With r2SCAN meta-GGA, we obtain for PbZrSe2S in Cm (remark: doubtful: it includes the strain energy of another functional's geometry) a mixing enthalpy with respect to R3m PbZrS₃ and R3m PbZrSe₃ of -16.45 meV/atom.